Relaxed structures from a DFT study of atomic C adsorbed on Ni-terminated δ-Ni2Si(100) (axes b < a < c) precovered with 5.7 CO per nm²

They can include metastable forms and reference structures, such as a clean host or a free molecule. Learned potentials proposed many of the starting structures, and made any amorphous part.

A slab (C7Ni48O6Si24), relaxed in rev-vdW-DF2 with the first 32 atoms held:
85
Lattice="10.2355 0 0 -0.551 10.2207 0 0 0 22.5" pbc="T T F"
Ni 0.311 1.679 6
Ni 7.85 4.234 6
Ni 5.154 6.789 6
Ni 2.457 9.344 6
Ni 4.737 0.949 6.646
Ni 2.041 3.504 6.646
Ni 9.58 6.059 6.646
Ni 6.883 8.614 6.646
Si 9.008 0.055 6.872
Si 6.311 2.61 6.872
Si 3.615 5.165 6.872
Si 0.918 7.72 6.872
Si 2.542 1.332 7.232
Si -0.155 3.887 7.232
Si 7.384 6.443 7.232
Si 4.687 8.998 7.232
Ni 8.507 2.226 7.459
Ni 5.81 4.782 7.459
Ni 3.114 7.337 7.459
Ni 0.417 9.892 7.459
Ni 6.777 0.401 8.104
Ni 4.081 2.956 8.104
Ni 1.384 5.511 8.104
Ni 8.923 8.067 8.104
Ni 0.762 2.154 8.508
Ni 8.3 4.709 8.508
Ni 5.604 7.264 8.508
Ni 2.907 9.819 8.508
Ni 9.268 0.329 9.154
Ni 6.571 2.884 9.154
Ni 3.874 5.439 9.154
Ni 1.178 7.994 9.154
Si 5.005 1.232 9.3
Si 2.304 3.787 9.282
Si 7.151 8.892 9.282
Si 9.849 6.344 9.351
Si 8.749 2.483 9.73
Si 6.054 5.037 9.73
Si 3.349 7.578 9.766
Si 0.646 10.139 9.766
Ni 2.795 1.605 9.896
Ni 0.081 4.135 9.891
Ni 7.618 6.691 9.892
Ni 4.945 9.266 9.896
Ni 1.768 5.975 10.615
Ni 9.365 8.475 10.614
Ni 7.272 0.92 10.68
Ni 4.572 3.478 10.681
Ni 2.522 9.412 10.981
Ni 0.233 1.63 11.107
Ni 7.761 4.138 11.084
Ni 5.108 6.706 11.11
Ni 4.732 0.945 11.509
Ni 2.006 3.473 11.479
Ni 6.852 8.579 11.479
Ni 9.448 5.922 11.552
Si 3.544 5.101 12.133
Si 8.398 10.202 12.129
Si 2.487 1.352 12.185
Si 6.232 2.526 12.189
Si -0.198 3.78 12.164
Si 7.277 6.395 12.165
Si 4.709 8.944 12.185
Ni 3.021 7.377 12.302
Ni 0.463 9.803 12.301
Si 0.591 7.376 12.494
Ni 8.47 2.195 12.658
Ni 5.782 4.741 12.66
C 1.893 8.749 12.676
Ni 6.707 0.294 13.019
Ni 3.976 2.881 13.02
Ni 1.351 5.316 13.011
Ni 8.729 8.026 13.011
C 8.706 2.431 14.398
C 6.039 4.958 14.399
C 6.463 0.147 14.769
C 3.817 2.651 14.77
C 1.272 5.234 14.78
C 8.647 7.959 14.78
O 8.85 2.58 15.529
O 6.212 5.08 15.53
O 6.286 0.043 15.9
O 3.7 2.488 15.902
O 1.206 5.178 15.925
O 8.59 7.906 15.927

A slab (C7Ni48O6Si24), relaxed in rev-vdW-DF2 with the first 32 atoms held:
85
Lattice="10.2355 0 0 -0.551 10.2207 0 0 0 22.5" pbc="T T F"
Ni 0.311 1.679 6
Ni 7.85 4.234 6
Ni 5.154 6.789 6
Ni 2.457 9.344 6
Ni 4.737 0.949 6.646
Ni 2.041 3.504 6.646
Ni 9.58 6.059 6.646
Ni 6.883 8.614 6.646
Si 9.008 0.055 6.872
Si 6.311 2.61 6.872
Si 3.615 5.165 6.872
Si 0.918 7.72 6.872
Si 2.542 1.332 7.232
Si -0.155 3.887 7.232
Si 7.384 6.443 7.232
Si 4.687 8.998 7.232
Ni 8.507 2.226 7.459
Ni 5.81 4.782 7.459
Ni 3.114 7.337 7.459
Ni 0.417 9.892 7.459
Ni 6.777 0.401 8.104
Ni 4.081 2.956 8.104
Ni 1.384 5.511 8.104
Ni 8.923 8.067 8.104
Ni 0.762 2.154 8.508
Ni 8.3 4.709 8.508
Ni 5.604 7.264 8.508
Ni 2.907 9.819 8.508
Ni 9.268 0.329 9.154
Ni 6.571 2.884 9.154
Ni 3.874 5.439 9.154
Ni 1.178 7.994 9.154
Si 5.007 1.22 9.335
Si 2.3 3.777 9.318
Si 9.836 6.343 9.335
Si 7.144 8.89 9.301
Si 8.748 2.494 9.752
Si 6.052 5.003 9.772
Si 3.322 7.59 9.772
Si 0.671 10.147 9.752
Ni 2.786 1.572 9.905
Ni 0.072 4.143 9.905
Ni 7.64 6.711 9.969
Ni 4.942 9.268 9.97
Ni 4.467 3.386 10.579
Ni 1.793 5.92 10.579
Ni 7.275 0.932 10.679
Ni 9.427 8.592 10.678
Ni 5.195 6.833 10.855
Ni 0.261 1.625 11.064
Ni 7.86 4.238 11.085
Ni 2.462 9.354 11.085
Ni 1.967 3.426 11.529
Ni 6.916 8.649 11.539
Ni 4.759 0.916 11.558
Ni 9.546 6.078 11.557
Si 6.262 2.629 12.128
Si 0.941 7.671 12.127
Si 8.996 0.041 12.168
Si 2.559 1.311 12.193
Si -0.176 3.903 12.193
Ni 5.712 4.847 12.218
Si 3.452 4.993 12.228
Ni 3.184 7.242 12.218
Si 7.372 6.449 12.383
Si 4.696 8.985 12.383
Ni 8.518 2.264 12.618
C 5.723 7.39 12.589
Ni 0.455 9.904 12.618
Ni 6.75 0.413 13.034
Ni 4.074 2.9 12.983
Ni 1.329 5.501 12.983
Ni 8.938 8.038 13.033
C 8.745 2.51 14.357
C 0.694 10.139 14.356
C 6.669 0.143 14.781
C 4.032 2.854 14.752
C 1.288 5.454 14.752
C 8.685 7.932 14.782
O 1.397 0.079 15.486
O 8.905 2.664 15.486
O 4.014 2.83 15.901
O 1.267 5.431 15.901
O 8.541 7.847 15.919
O 6.052 10.205 15.918

A slab (C7Ni48O6Si24), relaxed in rev-vdW-DF2 with the first 32 atoms held:
85
Lattice="10.2355 0 0 -0.551 10.2207 0 0 0 22.5" pbc="T T F"
Ni 0.311 1.679 6
Ni 7.85 4.234 6
Ni 5.154 6.789 6
Ni 2.457 9.344 6
Ni 4.737 0.949 6.646
Ni 2.041 3.504 6.646
Ni 9.58 6.059 6.646
Ni 6.883 8.614 6.646
Si 9.008 0.055 6.872
Si 6.311 2.61 6.872
Si 3.615 5.165 6.872
Si 0.918 7.72 6.872
Si 2.542 1.332 7.232
Si -0.155 3.887 7.232
Si 7.384 6.443 7.232
Si 4.687 8.998 7.232
Ni 8.507 2.226 7.459
Ni 5.81 4.782 7.459
Ni 3.114 7.337 7.459
Ni 0.417 9.892 7.459
Ni 6.777 0.401 8.104
Ni 4.081 2.956 8.104
Ni 1.384 5.511 8.104
Ni 8.923 8.067 8.104
Ni 0.762 2.154 8.508
Ni 8.3 4.709 8.508
Ni 5.604 7.264 8.508
Ni 2.907 9.819 8.508
Ni 9.268 0.329 9.154
Ni 6.571 2.884 9.154
Ni 3.874 5.439 9.154
Ni 1.178 7.994 9.154
Si 5.004 1.237 9.323
Si 9.853 6.341 9.323
Si 7.155 8.901 9.309
Si 2.316 3.794 9.352
Si 8.75 2.48 9.727
Si 6.069 5.054 9.719
Si 3.372 7.61 9.719
Si 0.657 10.149 9.727
Ni 2.785 1.598 9.9
Ni 0.097 4.144 9.9
Ni 7.644 6.712 9.902
Ni 4.942 9.272 9.902
Ni 4.583 3.47 10.621
Ni 1.87 6.041 10.621
Ni 7.259 0.903 10.684
Ni 9.398 8.575 10.684
Ni 0.172 1.532 11.107
Ni 7.757 4.133 11.08
Ni 5.106 6.74 11.103
Ni 2.361 9.246 11.08
Ni 4.669 0.873 11.536
Ni 9.508 5.986 11.536
Ni 6.819 8.547 11.508
Ni 1.86 3.313 11.574
Si 3.614 5.164 11.99
Si 2.474 1.14 12.153
Si 6.189 2.479 12.157
Si 9.893 3.808 12.152
Si 7.31 6.354 12.164
Si 0.794 7.591 12.157
Si 4.603 8.919 12.163
Si 8.333 10.144 12.192
Ni 5.795 4.7 12.631
Ni 3.033 7.317 12.632
Ni 8.424 2.154 12.667
Ni 0.349 9.805 12.667
Ni 3.865 2.851 12.903
Ni 1.29 5.289 12.903
Ni 6.64 0.26 13.013
Ni 8.79 7.922 13.013
C 2.562 4.054 13.252
C 8.637 2.34 14.415
C 5.851 4.85 14.401
C 3.179 7.382 14.401
C 0.52 10.031 14.415
C 8.5 7.723 14.75
C 5.908 10.177 14.749
O 5.907 4.952 15.545
O 3.279 7.444 15.545
O 8.762 2.452 15.553
O 0.619 10.169 15.553
O 8.297 7.577 15.872
O 5.779 9.962 15.872

A slab (C7Ni48O6Si24), relaxed in rev-vdW-DF2 with the first 32 atoms held:
85
Lattice="10.2355 0 0 -0.551 10.2207 0 0 0 22.5" pbc="T T F"
Ni 0.311 1.679 6
Ni 7.85 4.234 6
Ni 5.154 6.789 6
Ni 2.457 9.344 6
Ni 4.737 0.949 6.646
Ni 2.041 3.504 6.646
Ni 9.58 6.059 6.646
Ni 6.883 8.614 6.646
Si 9.008 0.055 6.872
Si 6.311 2.61 6.872
Si 3.615 5.165 6.872
Si 0.918 7.72 6.872
Si 2.542 1.332 7.232
Si -0.155 3.887 7.232
Si 7.384 6.443 7.232
Si 4.687 8.998 7.232
Ni 8.507 2.226 7.459
Ni 5.81 4.782 7.459
Ni 3.114 7.337 7.459
Ni 0.417 9.892 7.459
Ni 6.777 0.401 8.104
Ni 4.081 2.956 8.104
Ni 1.384 5.511 8.104
Ni 8.923 8.067 8.104
Ni 0.762 2.154 8.508
Ni 8.3 4.709 8.508
Ni 5.604 7.264 8.508
Ni 2.907 9.819 8.508
Ni 9.268 0.329 9.154
Ni 6.571 2.884 9.154
Ni 3.874 5.439 9.154
Ni 1.178 7.994 9.154
Si 5.01 1.211 9.348
Si 2.304 3.777 9.297
Si 9.832 6.342 9.302
Si 7.137 8.888 9.266
Si 3.333 7.608 9.692
Si 0.686 10.14 9.744
Si 8.743 2.487 9.798
Si 6.037 5.018 9.785
Ni 2.794 1.57 9.902
Ni 0.093 4.165 9.898
Ni 7.625 6.71 9.964
Ni 4.927 9.231 9.982
Ni 7.187 0.837 10.565
Ni 4.495 3.363 10.578
Ni 1.887 6.009 10.669
Ni 9.419 8.597 10.657
Ni 5.019 6.78 10.981
Ni 0.35 1.615 11.062
Ni 7.869 4.323 11.087
Ni 2.465 9.268 11.084
Ni 1.997 3.447 11.501
Ni 9.583 6.072 11.517
Ni 6.951 8.636 11.499
Ni 4.737 0.864 11.573
Si 9.021 0.037 12.143
Si 6.237 2.582 12.145
Si 0.907 7.664 12.089
Si 2.558 1.3 12.186
Ni 8.474 2.223 12.218
Si -0.184 3.849 12.175
Ni 5.745 4.793 12.244
Si 3.493 5.035 12.165
Si 7.417 6.41 12.372
Si 4.735 8.945 12.391
C 5.846 7.416 12.583
Ni 0.468 9.884 12.612
Ni 3.112 7.291 12.662
Ni 6.806 0.414 12.969
Ni 4.047 2.908 12.97
Ni 1.297 5.416 13.002
Ni 8.952 8.018 13.015
C 3.145 7.547 14.417
C 0.664 10.11 14.357
C 6.835 0.32 14.733
C 3.997 2.842 14.738
C 1.043 5.185 14.74
C 8.665 7.883 14.756
O 1.344 0.036 15.491
O 3.134 7.711 15.555
O 6.852 0.284 15.882
O 3.964 2.797 15.886
O 0.862 5.013 15.863
O 8.491 7.773 15.887

A slab (C6Ni48O6Si24), relaxed in rev-vdW-DF2 with the first 32 atoms held:
84
Lattice="10.2355 0 0 -0.551 10.2207 0 0 0 22.5" pbc="T T F"
Ni 0.311 1.679 6
Ni 7.85 4.234 6
Ni 5.154 6.789 6
Ni 2.457 9.344 6
Ni 4.737 0.949 6.646
Ni 2.041 3.504 6.646
Ni 9.58 6.059 6.646
Ni 6.883 8.614 6.646
Si 9.008 0.055 6.872
Si 6.311 2.61 6.872
Si 3.615 5.165 6.872
Si 0.918 7.72 6.872
Si 2.542 1.332 7.232
Si -0.155 3.887 7.232
Si 7.384 6.443 7.232
Si 4.687 8.998 7.232
Ni 8.507 2.226 7.459
Ni 5.81 4.782 7.459
Ni 3.114 7.337 7.459
Ni 0.417 9.892 7.459
Ni 6.777 0.401 8.104
Ni 4.081 2.956 8.104
Ni 1.384 5.511 8.104
Ni 8.923 8.067 8.104
Ni 0.762 2.154 8.508
Ni 8.3 4.709 8.508
Ni 5.604 7.264 8.508
Ni 2.907 9.819 8.508
Ni 9.268 0.329 9.154
Ni 6.571 2.884 9.154
Ni 3.874 5.439 9.154
Ni 1.178 7.994 9.154
Si 5.003 1.229 9.293
Si 2.303 3.783 9.299
Si 9.839 6.333 9.306
Si 7.147 8.891 9.299
Si 8.739 2.482 9.735
Si 6.052 5.028 9.735
Si 3.345 7.573 9.796
Si 0.641 10.136 9.796
Ni 2.793 1.597 9.893
Ni 0.074 4.13 9.896
Ni 7.614 6.684 9.896
Ni 4.938 9.263 9.893
Ni 1.769 5.937 10.564
Ni 9.327 8.474 10.564
Ni 7.272 0.909 10.671
Ni 4.561 3.477 10.671
Ni 0.244 1.697 11.074
Ni 7.788 4.168 11.079
Ni 5.176 6.724 11.074
Ni 2.491 9.381 11.055
Ni 4.72 0.93 11.496
Ni 2.006 3.46 11.502
Ni 9.52 5.996 11.514
Ni 6.841 8.578 11.502
Si 2.488 1.29 12.179
Si 6.237 2.532 12.159
Si -0.19 3.853 12.188
Si 3.538 5.083 12.163
Si 7.351 6.405 12.187
Ni 3.064 7.298 12.232
Si 0.821 7.618 12.177
Si 4.648 8.942 12.179
Ni 0.381 9.84 12.232
Si 8.379 10.195 12.164
Ni 8.487 2.211 12.631
Ni 5.795 4.761 12.631
Ni 6.682 0.307 12.995
Ni 3.991 2.857 12.994
Ni 1.338 5.447 12.951
Ni 8.861 8.017 12.951
C 8.681 2.456 14.375
C 6.025 4.972 14.375
C 6.465 0.109 14.742
C 3.8 2.634 14.742
C 1.281 5.385 14.718
C 8.795 7.953 14.718
O 8.794 2.617 15.509
O 6.176 5.095 15.509
O 3.668 2.483 15.874
O 1.248 5.346 15.867
O 8.751 7.915 15.866
O 5.767 10.193 15.874
